Computed values

## Ni1 Os1 Sc2 (P4/mmm)
r²SCAN results
average band velocity magnitude at EF: 4.943 10⁵ m/s
isotropic shear modulus μ (Hill approximation): 69.05 GPa
Young's modulus (Voigt–Reuss–Hill average): 177.8 GPa
elastic stiffness coefficient c11: 255.6 GPa
elastic stiffness coefficient c12: 91.63 GPa
elastic stiffness coefficient c13: 82.34 GPa

## CoAgAl6 (R-3)
PET-OMat-S (machine-learned potential) results
remark: doubtful: the cell is unstable against strain in DFT
elastic stiffness coefficient c11: 88.60 GPa
elastic stiffness coefficient c12: 75.62 GPa
elastic stiffness coefficient c13: 55.17 GPa
elastic stiffness coefficient c33: 87.08 GPa
elastic stiffness coefficient c44: 8.60 GPa

## SnSi4C5 (Cm)
GFN1-xTB (tight binding) results
isotropic shear modulus μ (Hill approximation): 121.8 GPa
Young's modulus (Voigt–Reuss–Hill average): 302.4 GPa
Voigt-Reuss-Hill Poisson ratio ν_VRH: 0.241
Vickers hardness HV from an empirical formula: 18.39 GPa
polycrystalline P-wave velocity: 9.259 km s⁻¹

## ordered Ga0.5Al3.5NAs3 (Pm)
LDA results
remark: doubtful: it includes the strain energy of another functional's geometry
ΔEf: -0.5 eV/atom

## Mo2 Re1 S1 Se5 (Cm)
rev-vdW-DF2 results
volume per atom: 20 Å³ per atom

## Ag2 In2 Mg1 Sr1 (P-3m1)
PBEsol+D3(BJ) results
remark: doubtful: it includes the strain energy of another functional's geometry
ΔEf: -0.3 eV/atom

## Ru2N (I41/amd)
PBEsol+SOC results
ΔEf: 0.4 eV/atom

## Mg6 Pt5 Rh1 (Cmmm), -4.5% [010] uniaxial strain
r²SCAN results
length of lattice vector a: 4.248 Å
b-axis length: 12.40 Å
length of lattice vector c: 6.923 Å
density: 11.15 g/cm3
average nearest-neighbor distance: 2.684 Å
minimum first-shell distance around Mg: 2.673 Å

## Cd1 Cu1 Na1 S2 (P3m1), 3 GPa
HSE06 results
electron band mass: 0.21 mₑ

## ordered YZrSe1.5S1.5 (Pm)
PBEsol results
remark: without LO-TO splitting
top zone-centre optical mode: 328 cm-1

## Mn5Ni (Amm2), +3% uniaxial strain along [010]
PBEsol results
D(E) averaged from about 0.2 eV below to about 0.2 eV above EF: 1.313 states/eV per atom
elastic strain energy: 9.010 meV per atom
σ (uniaxial, tension positive): 8.728 GPa

## C2 Ti1 Zr2 (Immm), in the HfZr2C2 lattice
GAM results
D(E) averaged from about 0.2 eV below to about 0.2 eV above EF: 0.539 states/eV per atom

## Pd3In2Sn3 (R-3m), at 10 GPa
PET-OMAD-S (machine-learned potential) results
volume per atom: 18 Å³ per atom

## La2Cu2O5 (Pbam), +2.4% biaxial strain in the (001) plane, other dimensions held
PBEsol results
calculated band gap: 0.0 eV

## Ga3PAs2 (I-4m2)
r2SCAN+rVV10 results
calculated minimum direct energy gap: 1.417 eV

## C2 Cl4 N3 P1 (Cmcm), -3% [001] uniaxial strain
LDA results
calculated minimum direct energy gap: 3.660 eV